First-principles data

Task: estimate the MACE-MPA-0+D3(BJ) (machine-learned potential) result for cubic NaAg₃HfS₄ (space group P4̄3m) (sheared by +2.25% between the [001] and [110] axes).
Answer: E_strained − E_unstrained 0.374 meV/atom and τ_shear 0.217 GPa